A (211) slab of Zr₄TaAl₃ in I4/mcm, no. 140 was studied in r2SCAN, where its WF equals 3.4 eV.
Cd16Be7SnO24 in Pm was studied in r2SCANh, where its calculated energy gap equals 0.0 eV.